First-principles data

We ran GGA-PBEsol on Sc3O [P6322] (+0.5% biaxial strain in the (0001) plane) and found that its volume per atom is 17.4 Å³/atom.

When Ta2FeBa3O9 [P-3m1] (+1.5% biaxial strain in the (0001) plane) is calculated with CHGNet 0.3.0 (machine-learned potential), the volume per atom is 14.6 Å³/atom.